First-principles data

When a surface Zr atom (bonded to 7 O, and to O of the adsorbate; 1.2 Å below the adsorbate-free surface's top heavy atom) beside intact adsorbed CoCp(CO)2 on hydroxyl-covered monoclinic ZrO2(-111) with a bridging OH density of 4.5 × 10¹⁴ cm⁻² (0.75 nm⁻² coverage) is calculated with r²SCAN on r²SCAN+rVV10 geometries, the ground-state partial charge on Zr from Bader analysis is 2.69 e.